First-principles data

LiYPb2 (space group P4/mmm) by r2SCAN -> mean Bader charge on lithium atoms 0.87 e, mean Bader charge on yttrium atoms 1.53 e, mean Bader charge on lead atoms -1.20 e